Computed values

HfZrO4 [P-4m2] by DFT-PBE (remark: without LO-TO splitting) -> highest-frequency Γ mode without LO–TO splitting 637 1/cm
orthorhombic ZnSrH$_{2}$F$_{2}$ [Cmmm, no. 65] by r2SCAN+rVV10 -> calculated minimum direct band gap 1.234 eV